Calculated properties

- trigonal Mo1 S2 Se2 V1 [P3m1, No. 156], at a pressure of 4 GPa: HSE12s magnetic moment per atom 0.17 μ_B/atom
- tetragonal Be2 Ga1 Li1 Se4 [I4̄2m, No. 121]: M06-2X theoretical lowest direct bandgap 5.836 eV
- monoclinic Cl1 N3 Pb1 [P2₁/m, No. 11], +0.8% [001] uniaxial strain: HISS theoretical bandgap energy 4.17 eV
- tetragonal O8 P1 Sc2 V1 [I4̄m2, No. 119]: SCAN+rVV10 harmonic mean of the directional hole effective masses 5.082 m_0, mixing energy relative to ScVO₄ and ScPO₄ in the I41/amd structure 8.518 meV per atom
- tetragonal Mn1 Nb8 [I4/mmm, No. 139]: HSE atomic volume 17.0 Å³ per atom
- BaCuAlSi2 [I-4m2], +1.6% uniaxial strain along [001], other dimensions held: r²SCAN lowest ω_opt(Γ) (< 0 if imaginary) 28.45 cm-1
- monoclinic P2 S1 Se3 Zr4 [Pm, No. 6], -2.25% [100] uniaxial strain: HSE06+D3(BJ) atomic volume 20.3 Å³ per atom
- tetragonal Ni1 Sc3 Zn2 [P4/mmm, No. 123]: PBEsol+DMFT largest lasting magnetic moment of any d shell in the paramagnetic regime 0.060 μB, max. instantaneous d moment 1.020 μB, m*/m_band 1.045